Computed values

A neutral interstitial Cu atom in AuAgF₆ in P312 (24-atom supercell, elemental reference states) was studied in r2SCAN+rVV10, where its formation energy equals -2.4 eV.

The neutral Se vacancy (site 4 of 4) in KCr₅Se₈ in C2/m (28-atom supercell, elemental reference states) was studied in MACE-MPA-0 (machine-learned potential), where its formation energy equals 2.1 eV.

Within DFT (LDA), a neutral interstitial O atom in YAl₆ in P4/nbm (28-atom cell, Al-rich growth conditions) (remark: doubtful: it includes the strain energy of another functional's geometry) is found to have a formation energy of -4.2 eV.

Within DFT-PBEsol, a neutral Ga vacancy (site 2 of 2) in CrGa2AlO6 in R3 (40-atom cell, from the pure elements) is found to have a formation energy of 4.1 eV.

The neutral Ga vacancy (site 1 of 3) in Sr₂Au₃Ga₄Bi in P4̄m2 (30-atom supercell, elemental reference states) was studied in DFT (r2SCAN), where its formation energy equals 1.3 eV.

Within r2SCAN+D3(BJ)-ATM, the neutral In vacancy (site 2 of 2) in InGaAlSb₃ in P3m1 (36-atom supercell, elemental reference states) (remark: doubtful) is found to have a formation energy of 2.2 eV.

Within DFT (r2SCAN), a neutral Pt vacancy in VPtGa in I4mm (27-atom cell, from the pure elements) is found to have a formation energy of 2.0 eV.

The neutral In vacancy (next to 3 N) in In₃Al₃N₂As₄ in P3m1 (36-atom supercell, elemental reference states) was studied in hybrid DFT (HSE06) (remark: doubtful: it includes the strain energy of another functional's geometry), where its formation energy equals 4.8 eV.

Within DFT-PBEsol, the neutral Zn vacancy in Hf₃AuCu₂Zn₃ in P31m (27-atom supercell, elemental reference states) is found to have a formation energy of 2.1 eV.

Within optB88-vdW, a neutral La vacancy in LaZnHfAs3 in P21/m (24-atom cell, from the pure elements) (remark: doubtful: it includes the strain energy of another functional's geometry) is found to have a formation energy of 5.0 eV.

Within DFT (r2SCAN), the neutral Bi vacancy in Ti₄CoBi₂ in C2/c (28-atom supercell, elemental reference states) is found to have a formation energy of 3.0 eV.

Within DFT-PBEsol, the neutral Y vacancy (next to 5 Se and 1 Zn) in Y₄ZnSe₃ in I4/mmm (32-atom supercell, elemental reference states) is found to have a formation energy of 2.5 eV.

A neutral He interstitial in Cs2NaFeBr6 in I4/mmm (30-atom cell, from the pure elements) was studied in PET-OMat-S (machine-learned potential) (remark: not the ground state), where its formation energy equals 2.7 eV.

The neutral P vacancy (site 2 of 3) in In₆Al₂N₅P₃ in Cm (32-atom supercell, elemental reference states) was studied in DFT-PBEsol, where its formation energy equals 1.1 eV.

A neutral native Ba interstitial in Ba₃Ti₂PbO₉ in P3̄m1 (30-atom supercell, elemental reference states) was studied in r2SCAN+rVV10, where its formation energy equals 4.8 eV.

A neutral O vacancy (site 5 of 5) in Ca2NiTe4O10Cl2 in P-1 (38-atom cell, from the pure elements) was studied in DFT (r2SCAN), where its formation energy equals 3.4 eV.

A neutral Co interstitial in FeCoNi4S8 in I-4m2 (28-atom cell, from the pure elements) was studied in hybrid DFT (HSE06) (remark: doubtful: it includes the strain energy of another functional's geometry), where its formation energy equals 0.7 eV.

Within optPBE-vdW, the neutral Sn vacancy in SnSi₃ in Cm (40-atom cell, Sn-rich growth conditions) (remark: doubtful: it includes the strain energy of another functional's geometry) is found to have a formation energy of 1.4 eV.

A neutral interstitial He atom in AgGaBr₂I₂ in P1 (30-atom supercell, elemental reference states) was studied in DFT-PBEsol, where its formation energy equals 0.2 eV.

Within DFT-PBEsol, a neutral Hf vacancy (next to 4 Ge) in Hf3Ge in P1 (32-atom cell, Hf-rich) is found to have a formation energy of 3.1 eV.

Within optB88-vdW, a neutral Cu vacancy in Nb2CuZn3 in P63/mmc (36-atom cell, from the pure elements) (remark: doubtful: it includes the strain energy of another functional's geometry) is found to have a formation energy of 1.3 eV.

Within hybrid DFT (HSE06), neutral Ge on the S site in Ge₄SSeTe₂ in R3m (32-atom supercell, elemental reference states) (remark: doubtful: it includes the strain energy of another functional's geometry) is found to have a formation energy of 1.7 eV.

Within PET-MAD-S 1.6 (machine-learned potential), a neutral Zn interstitial in Ca5MgZn2 in Fmmm (32-atom cell, from the pure elements) is found to have a formation energy of 0.0 eV.

Within SevenNet-0 (machine-learned potential), the neutral Mn vacancy in MnCo₄In in F4̄3m (24-atom supercell, elemental reference states) is found to have a formation energy of 1.3 eV.